{"formula": "C solute at the fcc Rh Σ3 (112)[1-10] STGB", "case": "interstitial, 2.83 solute atoms per nm²", "xc": "PBEsol + Landauer transport", "remark": "the same calculation in r2SCAN missed its lab check on pure metals' clean boundaries; may not be converged", "solute-induced increase in specific grain boundary resistance [fΩ m²]": 0.005, "resistance–area product (RA) [fΩ m²]": 0.390, "average probability of electron reflection [%]": 47.3, "Landauer conductance divided by cross-sectional area [×10¹⁵ S/m²]": 1.211}
{"formula": "clean TiN(100)", "case": "Ru atom (bonded to 6 C, and to N of the surface) of intact adsorbed (benzene)(1,3-cyclohexadiene)ruthenium, coverage 0.86 per nm²", "xc": "r2SCAN on r2SCAN+rVV10 geometries", "remark": "partly dissociated, with a bond stretched by over 18%", "atoms-in-molecules (AIM) charge on Ru in the ground state [e]": 0.28, "Bader atomic charge q(Ru) in the core-hole final state, hole charge counted [e]": 0.00, "increase in the adsorbate's Bader electron population with the core hole (an overestimate of the charge transfer)": 0.96}
{"formula": "clean RuAl(110)", "case": "surface Ru atom (bonded to 6 Al and 4 Ru, and to Si of the adsorbate; level with the adsorbate-free surface's top heavy atom) beside reacted SiF4 (split into F3Si (on Ru) and F (on Al and Ru)), coverage 1.00 per nm²", "xc": "RPBE ΔSCF on r2SCAN+rVV10 geometries", "remark": "its lab check passed, but had no case like this; its calibration, in a metal, may not carry over; other products may be lower", "ruthenium 3d5/2 electron binding energy below the Fermi level after calibration against a single experimental peak [eV]": 278.92}
{"formula": "CH2OH(a) → CH2(a) + OH(a) on the ruthenium (0001) surface", "xc": "harmonic transition-state theory on RPBE//rev-vdW-DF2", "log10 of the forward rate constant in s⁻¹ at 200 °C": 8.4, "log10 of the forward rate constant in s⁻¹ at 300 °C": 9.3, "log10 of the forward rate constant in s⁻¹ at 400 °C": 10.0, "300 °C reverse rate constant per site at unit coverages, log10(k/s⁻¹)": 1.4}